Calculated properties

formula, functional, remark, apparent activation energy relative to the gas-phase reactant [eV]
SiClI3* → SiI3* + Cl* on the Si-terminated C54-TiSi2(111) surface, RPBE//rev-vdW-DF2, "only an estimate, as no saddle converged", 0.82